{"compound": "TaNb", "space_group": "Cmmm", "method": "MS-B86bl", "calculated energy band gap [eV]": 0.00}
{"compound": "InGa3P2As2", "space_group": "P-4m2, tetragonal", "method": "HSE06", "remark": "doubtful: it includes the strain energy of another functional's geometry", "E_form [eV/atom]": -0.43}
{"compound": "SnSi9", "space_group": "Imm2, orthorhombic", "method": "r²SCAN", "E_form [eV/atom]": 0.05}
{"compound": "Mg3Zn3SSe2Te3", "space_group": "Pm, monoclinic", "method": "r²SCAN", "static relative permittivity": 8.7}
{"compound": "SrHfF6", "space_group": "Fm-3m", "method": "r²SCAN", "density ρ [g/cm3]": 3.658, "⟨d_NN⟩ [Å]": 2.054, "lattice parameter along the a axis [Å]": 8.837, "mean distance between the strontium site and the 6 closest atoms [Å]": 2.416}
{"compound": "TiAu2Al", "space_group": "P63/mmc", "method": "HSEsol", "electronic density of states near the Fermi level (within about 0.2 eV) [states/eV per atom]": 0.427}
{"compound": "Hg3Te2F2", "space_group": "I213", "method": "r²SCAN", "calculated lowest direct band-gap energy E_dir [eV]": 1.751}
{"compound": "InGa2BAsP3", "space_group": "Cm", "method": "vdW-DF2", "remark": "doubtful: it includes the strain energy of another functional's geometry", "ΔE_mix vs. Cm InGa2BAs4 and Cm InGa2BP4 [meV/atom]": 36.25}
{"compound": "W2AlGaS8", "space_group": "Cm, monoclinic", "system": "under +6.75% shear between [010] and [100]", "method": "HSE06", "calculated lowest direct band-gap energy E_dir [eV]": 1.005}
{"compound": "TaNi2Si2", "space_group": "I4/mmm, tetragonal", "method": "HSE06", "remark": "without LO-TO splitting", "highest-frequency Γ mode without LO–TO splitting [cm⁻¹]": 566}
{"compound": "LaCuAl2Ga", "space_group": "I4mm, tetragonal", "system": "biaxially strained by -3% in the (001) plane", "method": "r²SCAN", "perpendicular strain ε_⊥ along the (001) normal [%]": 3.230}
{"compound": "Mo3Ni2", "space_group": "C2/m, monoclinic", "method": "PET-OMat-S (machine-learned potential)", "volume per atom [Å³ per atom]": 13.7}
{"compound": "LaS2", "space_group": "C2/m", "method": "PBEsol", "remark": "without LO-TO splitting", "highest-frequency Γ mode without LO–TO splitting [cm⁻¹]": 412}
{"compound": "Sr2AgAl", "space_group": "P4/mmm, tetragonal", "method": "PBEsol", "elastic modulus C33 [GPa]": 41.91, "elastic modulus C44 [GPa]": 25.63, "Drude ħω_p (rms average over x, y and z) [eV]": 4.212, "ω_p (basal plane) [eV]": 4.319, "Drude plasma energy ħω_p along the c axis [eV]": 3.989, "bulk resistivity × MFP, directional mean [10⁻¹⁶ Ω m²]": 15.37}
{"compound": "Ni2VPO7", "space_group": "Cm, monoclinic", "method": "PBEsol", "remark": "doubtful", "directionally averaged hole effective mass (harmonic mean) [m0]": 5.383}
{"compound": "GaAl2As3", "space_group": "I-4m2, tetragonal", "system": "at 3 GPa", "method": "WC", "calculated lowest direct band-gap energy E_dir [eV]": 1.449}